Simulation summary

crystal, system, method, remark, Li displacement from the ideal lattice site [Å]
wurtzite AlN, "point defect Li_Al, charge state 0, 2 unpaired spins", r²SCAN, "rough, as its electronic state depends on the k-points", 0.18